Y3ScAg2 (P4/mmm), (101) surface, 17.0 Å film
functional: r2SCAN+D3(BJ)-ATM
surface energy: 1.31 J/m2

wurtzite InBi, (11-20) facet, 7.1 Å film
functional: DFT-HSE06
remark: doubtful: it includes the strain energy of another functional's geometry
surface energy: 0.26 J/m2

Y2Sb (P4/nmm), (100) surface, 4.4 Å film
functional: r2SCAN+SOC
remark: doubtful: it includes the strain energy of another functional's geometry
surface energy: 0.99 J/m2

Co2GaGe2 (P-3m1), (0001) surface, 4.7 Å film
functional: DFT-r2SCAN
surface energy: 1.05 J/m2

orthorhombic ScIrGa (Pnma, no. 62), (001) facet, 7.5 Å film
functional: DFT-HSE06
remark: doubtful: it includes the strain energy of another functional's geometry
surface energy: 1.99 J/m2

rhombohedral TiCoAl2 (R3m, no. 160), (11-20) facet, 4.3 Å film
functional: DFT-r2SCAN
surface energy: 1.54 J/m2

rhombohedral MgNiO3 (R-3, no. 148), (0001) facet, 13.5 Å film
functional: rVV10
remark: doubtful: it includes the strain energy of another functional's geometry
surface energy: 1.25 J/m2

monoclinic MgAuBiTe3 (P21/m, no. 11), (110) facet, 7.8 Å film
functional: DFT-PBEsol
surface energy: 0.20 J/m2

orthorhombic Cd2HgSSe2 (Cmc21, no. 36), (010) facet, 11.0 Å film
functional: SevenNet-l3i5 (machine-learned potential)
surface energy: 0.21 J/m2

rhombohedral KAgF6 (R-3m, no. 166), (11-20) facet, 11.5 Å film
functional: mBEEF
remark: doubtful: it includes the strain energy of another functional's geometry
surface energy: 0.15 J/m2

tetragonal MoRu2Al (P4/mmm, no. 123), (110) facet, 8.4 Å film
functional: DFT-HSE06
remark: doubtful: it includes the strain energy of another functional's geometry
surface energy: 2.82 J/m2

HfMoSi4 (P4/mmm), (101) surface, 12.0 Å film
functional: DFT-r2SCAN
surface energy: 1.90 J/m2